## NbNi2Al (space group P4/mmm)
r²SCAN results
cell volume per atom: 12.8 Å3/atom

## U2TlSe6 (space group Immm), +2.4% biaxial strain in the (001) plane
LDA results
theoretical energy gap: 0.00 eV

## AgCuSbO₃ (space group Pc)
PBEsol results
theoretical density: 7.205 g/cm^3
⟨d_NN⟩: 1.987 Å
lattice constant a: 5.982 Å
lattice constant c: 10.22 Å
∠(a, c) of the conventional cell: 119.3 °

## S (space group P2₁/c), under 2 GPa pressure
rev-vdW-DF2 results
remark: doubtful
effective mass of electrons: 1.40 m_e

## CaIn2Te4 (space group I422)
PET-OMat-S (machine-learned potential) results
compression modulus: 24 GPa

## In₂S₃ (space group R-3m)
rev-vdW-DF2 results
median optical transition energy E_med: 4.352 eV

## C₁₂H₃₂N₂Se₉ (space group C2)
optB88-vdW results
remark: doubtful
effective mass of electrons: 3.78 m_e

## BiGaNi₂Hf₂ (space group P-4m2), lattice fixed to that of Hf₂Pt₂GaBi
r²SCAN results
stiffness matrix element C33: 140.4 GPa
stiffness matrix element C44: 50.43 GPa
Poisson's ratio from the Hill-averaged bulk and shear moduli: 0.185
polycrystalline longitudinal elastic wave velocity v_l: 3.681 km s⁻¹
S-wave velocity of the polycrystalline material: 2.289 km s⁻¹
elastic-constant Debye temperature T_D: 272.7 K

## HgPb₃Te₄ (space group P-43m)
PBEsol results
formation energy: -0.07 eV atom⁻¹

## Ni2Fe2Co2Pd (space group Cm), R3m order with 0% unlike pairs
HSE06 results
theoretical energy gap: 0.00 eV

## ordered YTe₀.₅S₀.₅ (space group R-3m)
AM05 results
density of electronic states g(E) within roughly 0.2 eV on either side of the Fermi level: 0.369 states/eV per atom
average Fermi velocity: 3.675 10⁵ m/s

## Rh₂TaB₄ (space group Immm), lattice fixed to that of TaCo₂B₄
PBEsol results
density of electronic states g(E) within roughly 0.2 eV on either side of the Fermi level: 0.182 states/eV per atom
shear modulus (VRH average): 252.8 GPa
Hill Young's modulus E_H: 653.2 GPa
Poisson's ratio from the Hill-averaged bulk and shear moduli: 0.292
polycrystalline longitudinal elastic wave velocity v_l: 8.357 km s⁻¹
S-wave velocity of the polycrystalline material: 4.530 km s⁻¹

## VSe₂ (space group R3m), lattice fixed to that of TaSe₂
LDA results
net spin moment: 0.27 μ_B/atom

## SrCu2GeSb2 (space group P-3m1), -1% biaxial strain in the (0001) plane
r2SCAN+SOC results
theoretical energy gap: 0.00 eV

## Al₆Eu₂CaGe₆ (space group P-31m), (0001)-plane biaxial strain: -4.5%
PBEsol results
strain perpendicular to the (0001) plane: 3.225 %

## Cu₂BaS₂ (space group I4/mmm), uniaxial strain ∥ [110]: +1.5%
PET-MAD-S 1.6 (machine-learned potential) results
lowest q = 0 optical phonon frequency ν_opt (minus sign if imaginary): 71.69 1/cm

## anti-Ruddlesden–Popper Bi₂Ca₄O, sheared by +3.6% between the [001] and [100] axes
HSE06 results
theoretical energy gap: 1.41 eV

## P₈S₉ (space group R-3m)
EV93 results
theoretical energy gap: 0.31 eV

## V3Co (space group Pm-3n), -3% uniaxial strain along [001]
MEAM (force field) results
E_strained − E_unstrained: 6.017 meV/atom
uniaxial stress (tension positive): -5.002 GPa

## ordered ReS₁.₅Se₀.₅ (space group R3m)
LDA results
theoretical energy gap: 0.00 eV

## Cs3AsF6 (space group Fm-3m)
HSE06 results
theoretical energy gap: 5.44 eV

## LaYTa2O8 (space group P2)
PBEsol results
cell volume per atom: 12.8 Å3/atom

## C₄H₆N₂Te₃ (space group P2₁/c)
r2SCAN+D3(BJ) results
effective mass of electrons: 2.23 m_e

## PX-phase TiPbO₃ (space group I4/m), under 5 GPa pressure
GW (G₀W₀@r2SCAN) results
theoretical E_g (direct): 3.909 eV